DFT results

With DFT-PBE, we obtain for monoclinic Ge1 Hf1 O8 Si1 Zr1 [P2, No. 3] a formation energy per atom of -2.63 eV atom⁻¹.
Calculations on PtNiSiGe [P21] with PW91 (remark: doubtful: it includes the strain energy of another functional's geometry) yield a formation energy per atom of -0.37 eV atom⁻¹.
With DFT-PBE, we obtain for orthorhombic Ge1 Hf1 Te4 [Cmc21, No. 36] a formation energy per atom of -0.47 eV atom⁻¹.
Calculations on an isolated sheet of monoclinic vanadium tin sulfide VSn2S6 [C2/m, No. 12] (number of layers: 1) with PET-OMat-S (machine-learned potential) (remark: doubtful: it includes the strain energy of another functional's geometry) yield a formation energy per atom of -0.47 eV atom⁻¹.